Simulation summary

## Ge$_{7}$Si$_{5}$ [#156]
DFT-PBE results
lattice parameter a: 3.967 Å
length of lattice vector c: 19.67 Å

## Ba$_{3}$P$_{4}$ [#43]
DFT-PBE results
computed minimum direct band gap: 0.491 eV

## SiO2 [I41/amd], (100) surface, 5.3 Å film
HSE06@PBE results
E$_{vac}$ − E$_{CBM}$: 2.28 eV
experiment: SiO2 (phase not stated): electron affinity 0.9 eV

## L12 AgAu3 [Pm-3m]
PET-OMat-S (machine-learned potential) results
G$_{VRH}$: 17.55 GPa
Hill-averaged Young's modulus: 50.25 GPa
enthalpy of mixing ΔH$_{mix}$ with respect to pure Fm-3m silver and Fm-3m gold: -57.42 meV/atom